Computed values

At the rev-vdW-DF2 level, the band of the symmetric Si-H stretch of SiH3 bonded to Ge (2 modes per cell) at the reacting site after the step Si2H6(g) → SiH3* + SiH3* (at neighbouring atoms of two dimers in one row (bare Ge and bare Ge)) on (2×1) Si(001) with H termination everywhere else (2.4 nm² cell) (remark: not checked against measurements; the product may have lower forms) shows an out-of-plane IR intensity per cell of 36 km/mol. According to DFT (PBEsol), the band of the bend of CH bonded to two C (mixed with the C-C stretch of CH bonded to two C; the 3rd highest in wavenumber of 7 such; one mode per cell) at the reacting site after the step O-H* + SiPh(OMe)3 → O-SiPh(OMe)2* + MeOH on Q³ α-cristobalite SiO₂(101) surface (4.9 SiOH nm⁻²) (1.6 nm² cell) (remark: not checked against measurements; the product may have lower forms) has an out-of-plane IR intensity per cell of 7.4 km/mol.